First-principles data

Formula, Space group, Case, Functional, Remark, Result
Ba1 Mg1 Tl3, "I4̄m2, no. 119", -, PBEsol+SOC, -, electronic DOS in a window of about ±0.2 eV centered on the Fermi energy 0.358 states/eV per atom
Al6 Nb1 Rh4 Ta1, "I4/mmm, no. 139", -, r2SCAN+rVV10, -, electronic DOS in a window of about ±0.4 eV centered on the Fermi energy 0.342 states/eV per atom
Ni2VPO7, Cm, -, r²SCAN, doubtful, directionally averaged hole effective mass (harmonic mean) 5.241 mₑ
Ag2P2O7, C2/m, +3.38% shear strain between [001] and [010], HSE06, -, theoretical E_g (direct) 0.695 eV; strain energy per atom 1.844 meV atom⁻¹; shear component of the stress tensor 1.342 GPa
Ba1 O6 Pb2 Ru1, "R3̄, no. 148", -, BLYP, -, V/N 17 Å^3/atom
RbHg2InSe4, I222, -, PBEsol, -, B_0 18 GPa
Ca1 O3, "Aea2, no. 41", -, SevenNet-0 (machine-learned potential), -, B_0 69 GPa
K2HfRuO6, Fm-3m, -, BLYP, -, electronic DOS in a window of about ±0.2 eV centered on the Fermi energy 0.512 states/eV per atom; maximum local spin moment 0.000 μ_B
Al3 Ir4 Mo1, "P4/mmm, no. 123", -, r²SCAN, -, heat of formation -0.7 eV per atom
Cs1 Rb1 Te2, "Pmc2₁, no. 26", -, PBEsol, -, lowest ω_opt(Γ) (< 0 if imaginary) 21.31 cm^-1
Na2 O2 Pd1, "R3̄m, no. 166", -, vdW-DF-cx, doubtful: it includes the strain energy of another functional's geometry, heat of formation -0.8 eV per atom
cubic perovskite MgTlF₃, -, under an applied pressure of 4 GPa, r²SCAN, -, lowest ω_opt(Γ) (< 0 if imaginary) 112.8 cm^-1; ⟨ε_∞⟩ 3.134; static refractive index n(0) averaged over directions 1.770; refractive index difference n_e − n_o 0.000